DFT results

| Compound | Symmetry | System | Method | Remark | Result |
|---|---|---|---|---|---|
| GaIn6P7 | R3m | Vac_P^{0} (site 1 of 7), 42-atom cell | r2SCANh | doubtful | net spin moment of the cell 1 μB |
| Ba2ZrSnO6 | P4/mmm | Cl_O (next to 1 Sn and 1 Zr), 1 in 24 | PBEsol | doubtful | net spin moment of the cell 0.169 μB; largest spin moment on one atom 0.008 μB |
| TiNbO4 | P-42_1m | Ti_Nb^{0}, 24-atom cell | RPBE | - | net spin moment of the cell 2.599 μB; largest spin moment on one atom 0.363 μB |
| WMn2Sn | Fm-3m | Ti_W, 25% Ti | PBE | - | net spin moment of the cell 1.606 μB; largest spin moment on one atom 0.272 μB |